Calculated properties

* MnS2Zn in P3m1, trigonal: r²SCAN formation enthalpy -1.0 eV atom⁻¹
* RbPbCl3 in Pnma: r2SCAN+rVV10 formation enthalpy -1.8 eV atom⁻¹
* FeLi5N3 in C2/m, monoclinic: r²SCAN formation enthalpy -0.5 eV atom⁻¹
* GdNiSi2 in Cmcm: r²SCAN formation enthalpy -0.8 eV atom⁻¹
* Cd2Cl6V in R-3, rhombohedral: PBE calculated density 3.16 g/cm3, decomposition energy (negative if stable) 2 meV/atom, cohesive energy of the solid 2.89 eV atom⁻¹
* BiClCs4 in I41/a, tetragonal: PBE calculated density 3.43 g/cm3, decomposition energy (negative if stable) 44 meV/atom, cohesive energy of the solid 2.00 eV atom⁻¹, Fermi-level density of states 0.04 per eV per atom
* Al4Pt4Sc3 in Immm, orthorhombic: PBE formation enthalpy -1.0 eV atom⁻¹
* FeO6RuSr2 in P4/mmm, tetragonal: r2SCAN+U calculated density 5.85 g/cm3, decomposition energy (negative if stable) 42 meV/atom, Fermi-level density of states 0.05 per eV per atom
* CsI3Sn in P4/mbm, tetragonal: r2SCAN+rVV10 net spin moment 0.0 μB per atom
* DyIS in Pmmn, orthorhombic: r²SCAN formation enthalpy -2.1 eV atom⁻¹
* Cs2HfHgPo4 in I-42m, tetragonal: r2SCAN+rVV10 net spin moment 0.0 μB per atom
* AlMgNaO3 in C2/m, monoclinic: r²SCAN incompressibility 157 GPa
* monoclinic double perovskite NiO6OsPb2: r²SCAN atomic volume 12 Å³ per atom
* CuLi2O2 in Immm, orthorhombic: r²SCAN shear modulus G 50 GPa, Young's modulus 129 GPa
* ordered CsKTe0.4Se0.6 in I-4m2, tetragonal: PBE formation enthalpy -1.1 eV atom⁻¹
* Fe4O8V in C2/m, monoclinic: r2SCAN+U highest magnetic moment on any atom 3.92 μ_B, μ_0M_s 0.08 T, energy gain of the FM state over the most stable alternative spin configuration -202 meV per magnetic atom